DFT results

HfCoGa [P-62m] was studied in DFT (r2SCAN), where its states at the Fermi level per eV per atom of its element (Hf 5d) equals 0.58, its states at the Fermi level per eV per atom of its element (Co 3d) equals 0.62, its states at the Fermi level per eV per atom of its element (Ga 4s) equals 0.014 and its states at the Fermi level per eV per atom of its element (Ga 4p) equals 0.40.

Within DFT (r2SCAN), CrMnP [P-62m] is found to have a states at the Fermi level per eV per atom of its element (Cr 3d) of 0.35, a states at the Fermi level per eV per atom of its element (Mn 3d) of 0.46 and a states at the Fermi level per eV per atom of its element (P 3p) of 0.11.

Ag2Au3Zn4 [C2/m] was studied in DFT (r2SCAN), where its states at the Fermi level per eV per atom of its element (Ag 4d) equals 0.036, its states at the Fermi level per eV per atom of its element (Au 5d) equals 0.061 and its states at the Fermi level per eV per atom of its element (Zn 3d) equals 0.005.

Within r2SCAN+rVV10, Sr3ScZr2As6 [C2/m] is found to have a states at the Fermi level per eV per atom of its element (Sr 4d) of 0.12, a states at the Fermi level per eV per atom of its element (Sc 3d) of 0.11, a states at the Fermi level per eV per atom of its element (Zr 4d) of 0.13, a states at the Fermi level per eV per atom of its element (As 4s) of 0.003 and a states at the Fermi level per eV per atom of its element (As 4p) of 0.34.

Within DFT (r2SCAN), La5NiAg4 [P4/mmm] is found to have a states at the Fermi level per eV per atom of its element (La 5d) of 1.12, a states at the Fermi level per eV per atom of its element (La 4f) of 0.12, a states at the Fermi level per eV per atom of its element (Ni 3d) of 0.56 and a states at the Fermi level per eV per atom of its element (Ag 4d) of 0.073.

Sc7PS5 [Cmcm] was studied in DFT (r2SCAN), where its states at the Fermi level per eV per atom of its element (Sc 3d) equals 0.74, its states at the Fermi level per eV per atom of its element (P 3p) equals 0.038 and its states at the Fermi level per eV per atom of its element (S 3p) equals 0.050.

Within DFT (r2SCAN), Ni4IrCu3 [P2/c] is found to have a states at the Fermi level per eV per atom of its element (Ni 3d) of 1.08, a states at the Fermi level per eV per atom of its element (Ir 5d) of 1.00 and a states at the Fermi level per eV per atom of its element (Cu 3d) of 0.21.

Ag5S2F2 [C2/m] was studied in DFT (r2SCAN), where its states at the Fermi level per eV per atom of its element (Ag 4d) equals 0.13, its states at the Fermi level per eV per atom of its element (S 3p) equals 0.43 and its states at the Fermi level per eV per atom of its element (F 2p) equals 0.047.

Ni3Si2 [Pnma] was studied in DFT (r2SCAN), where its states at the Fermi level per eV per atom of its element (Ni 3d) equals 0.57 and its states at the Fermi level per eV per atom of its element (Si 3p) equals 0.32.

Y2Pt4AuGe3 [P-4m2] was studied in DFT (r2SCAN), where its states at the Fermi level per eV per atom of its element (Y 4d) equals 0.68, its states at the Fermi level per eV per atom of its element (Pt 5d) equals 0.42, its states at the Fermi level per eV per atom of its element (Au 5d) equals 0.14, its states at the Fermi level per eV per atom of its element (Ge 4s) equals 0.029 and its states at the Fermi level per eV per atom of its element (Ge 4p) equals 0.55.

Within DFT (r2SCAN), SrMg2SnGe [I4mm] is found to have a states at the Fermi level per eV per atom of its element (Sr 4d) of 0.26, a states at the Fermi level per eV per atom of its element (Sn 5s) of 0.044, a states at the Fermi level per eV per atom of its element (Sn 5p) of 0.34, a states at the Fermi level per eV per atom of its element (Ge 4s) of 0.043 and a states at the Fermi level per eV per atom of its element (Ge 4p) of 0.28.

YZrSb [P4/nmm] was studied in r2SCAN+rVV10, where its states at the Fermi level per eV per atom of its element (Y 4d) equals 1.01, its states at the Fermi level per eV per atom of its element (Zr 4d) equals 0.87, its states at the Fermi level per eV per atom of its element (Sb 5s) equals 0.005 and its states at the Fermi level per eV per atom of its element (Sb 5p) equals 0.041.